Simulation summary

When the Ta-Rh-Pt compound TaRh6Pt5 (Cmmm, no. 65) is calculated with GGA-PBEsol, the DOS within ~0.4 eV of E_F is 1.153 states/eV per atom, the Voigt–Reuss–Hill shear modulus is 139.4 GPa, the modulus of elasticity (Hill average) is 360.2 GPa, the ν_H is 0.292, the polycrystalline P-wave velocity is 5.273 km s⁻¹ and the transverse acoustic velocity v_T in polycrystalline form is 2.857 km s⁻¹.
When bismuth incorporated on the tin sublattice (Bi(Sn)) in YIn2SnSe4 (yttrium indium tin selenide) (P2/m, no. 10) (1 in 4) is calculated with r2SCAN+SOC, the DOS within ~0.4 eV of E_F is 0.221 states/eV per atom.
We ran r²SCAN on the Pd-Ag compound Pd5Ag (C2/m, no. 12) and found that its DOS within ~0.4 eV of E_F is 1.404 states/eV per atom, its Voigt–Reuss–Hill shear modulus is 40.39 GPa, its modulus of elasticity (Hill average) is 112.2 GPa, its ν_H is 0.389, its polycrystalline P-wave velocity is 4.376 km s⁻¹ and its transverse acoustic velocity v_T in polycrystalline form is 1.867 km s⁻¹.
We ran r²SCAN on Ge2SbTeSe2 (Pm, no. 6) and found that its DOS within ~0.4 eV of E_F is 0.205 states/eV per atom.
We ran HISS on Co2HfSi2 (cobalt hafnium silicide) (I4/mmm, no. 139) and found that its DOS within ~0.4 eV of E_F is 0.257 states/eV per atom.
We ran rVV10 on bismuth incorporated on the molybdenum sublattice (Bi(Mo)) (site 2 of 2) in Mo3VS6Se2 (P-6m2, no. 187) (1 in 9) (remark: doubtful: the moment doesn't fit the electron count, so bands are partly filled on this k-mesh) and found that its DOS within ~0.4 eV of E_F is 0.214 states/eV per atom, its spin polarization near E_F is -11.62 %, its total spin magnetic moment of the cell is 2.891 μB and its maximum atom-resolved spin moment is 0.931 μB.
We ran WC on ruthenium incorporated on the aluminum sublattice (Ru(Al)) in B2 RhAl (Pm-3m, no. 221) (6.25% Ru) and found that its DOS within ~0.4 eV of E_F is 0.466 states/eV per atom and its spin polarization near E_F is -10.24 %.
When Ruddlesden-Popper Sr3Mn2O7 is calculated with GGA-PBEsol (remark: not the ground state), the DOS within ~0.4 eV of E_F is 0.310 states/eV per atom, the spin polarization near E_F is 89.86 % and the maximum atom-resolved spin moment is 2.423 μB.
When strontium incorporated on the tantalum sublattice (Sr(Ta)) (site 1 of 2) in TaSe3 (tantalum selenide) (P2_1/m, no. 11) (1 in 12) is calculated with HSE, the DOS within ~0.4 eV of E_F is 0.100 states/eV per atom.
We ran GGA-PBEsol on neutral tin on the germanium site (Sn(Ge)) in GeSi3C3Sn (Pm, no. 6) (32-atom cell) and found that its DOS within ~0.4 eV of E_F is 0.161 states/eV per atom.
When a neutral fluorine monovacancy (V(F)) (site 2 of 2) in Rb2PdAgF6 (rubidium palladium silver fluoride) (I4/mmm, no. 139) (30-atom cell) is calculated with SG4, the DOS within ~0.4 eV of E_F is 0.239 states/eV per atom.
We ran r²SCAN on Sr4Ag (Fmmm) and found that its DOS within ~0.4 eV of E_F is 1.033 states/eV per atom, its Voigt–Reuss–Hill shear modulus is 8.01 GPa, its modulus of elasticity (Hill average) is 20.69 GPa, its ν_H is 0.291, its polycrystalline P-wave velocity is 2.829 km s⁻¹ and its transverse acoustic velocity v_T in polycrystalline form is 1.535 km s⁻¹.
When a neutral Ti vacancy in TiTaNb3 (P-1) (30-atom cell) is calculated with optB88-vdW, the DOS within ~0.4 eV of E_F is 1.416 states/eV per atom.
When Hf3S4Te2 (P-3m1, no. 164) is calculated with r²SCAN, the DOS within ~0.4 eV of E_F is 0.192 states/eV per atom.
We ran AM05 on the La-Y-Ni-Zn compound LaY2Ni4Zn2 (C2/m, no. 12) and found that its DOS within ~0.4 eV of E_F is 0.709 states/eV per atom.
When the Hf-Nb-Au compound HfNbAu (P4/nmm, no. 129) is calculated with TM, the DOS within ~0.4 eV of E_F is 0.782 states/eV per atom.
We ran MS0 on ZrNbFe2As2 (zirconium niobium iron arsenide) (Pmn2_1, no. 31) and found that its DOS within ~0.4 eV of E_F is 0.624 states/eV per atom.
We ran r²SCAN on LaScAl2 (Fm-3m) and found that its DOS within ~0.4 eV of E_F is 0.451 states/eV per atom.
We ran r²SCAN on the Ni-In compound Ni3In (Pm-3m, no. 221) and found that its DOS within ~0.4 eV of E_F is 0.745 states/eV per atom, its spin polarization near E_F is -52.81 % and its maximum atom-resolved spin moment is 0.345 μB.
We ran r²SCAN on the V-Cr-Fe compound V6CrFe (P4/mmm, no. 123) and found that its DOS within ~0.4 eV of E_F is 1.072 states/eV per atom.
We ran HSE on a neutral Fe vacancy in ZrFeGa5 (P4/mmm) (28-atom cell) and found that its DOS within ~0.4 eV of E_F is 0.268 states/eV per atom.
We ran r²SCAN on a neutral carbon interstitial defect (C(i)) in NiHfP2 (nickel hafnium phosphide) (P4/nmm, no. 129) (32-atom cell) (remark: doubtful: the average over energy may be far from the value at the Fermi level itself, and can even change the other way) and found that its DOS within ~0.4 eV of E_F is 0.371 states/eV per atom.
When the Ce-Ir-Sn compound CeIr2Sn2 (Cmme, no. 67) is calculated with GGA-PBEsol, the DOS within ~0.4 eV of E_F is 1.935 states/eV per atom, the spin polarization near E_F is 49.06 % and the maximum atom-resolved spin moment is 0.653 μB.
We ran DFT-LDA on chromium incorporated on the vanadium sublattice (Cr(V)) (site 1 of 2) in W2V2S7Se (P1, no. 1) (1 in 4) and found that its DOS within ~0.4 eV of E_F is 0.405 states/eV per atom, its spin polarization near E_F is -11.73 %, its total spin magnetic moment of the cell is 0.681 μB and its maximum atom-resolved spin moment is 0.812 μB.
When a neutral zirconium monovacancy (V(Zr)) (next to 3 C and 3 N) in Zr8C3N4 (C2/m, no. 12) (30-atom cell) is calculated with DFT-LDA, the DOS within ~0.4 eV of E_F is 0.309 states/eV per atom.
We ran GGA-PBEsol on lead incorporated on the copper sublattice (Pb(Cu)) in LaCuO3 (lanthanum copper oxide) (R-3c, no. 167) (1 in 8) and found that its DOS within ~0.4 eV of E_F is 0.279 states/eV per atom.
We ran HSE on Hf3Zr13W2P18 (hafnium zirconium tungsten phosphide) (C2, no. 5) (far pair) and found that its DOS within ~0.4 eV of E_F is 0.447 states/eV per atom.
We ran HSE on the Ca-Rh compound Ca2Rh (Fm-3m, no. 225) and found that its DOS within ~0.4 eV of E_F is 0.508 states/eV per atom.
We ran HSE on K2N2F (P-1, no. 2) and found that its DOS within ~0.4 eV of E_F is 0.326 states/eV per atom.
We ran GGA-PBEsol on a 2D form of Zr4SnSe10 (zirconium tin selenide) (remark: doubtful: the result may have an error that comes from the set-up or the analysis) and found that its DOS within ~0.4 eV of E_F is 0.114 states/eV per atom.
When a neutral copper monovacancy (V(Cu)) in Au-Cu compound AuCu (Pmma, no. 51) (32-atom cell) is calculated with HSEsol, the DOS within ~0.4 eV of E_F is 0.214 states/eV per atom.
We ran GGA-PBEsol on BaMgIn3 (I4mm) and found that its DOS within ~0.4 eV of E_F is 0.355 states/eV per atom.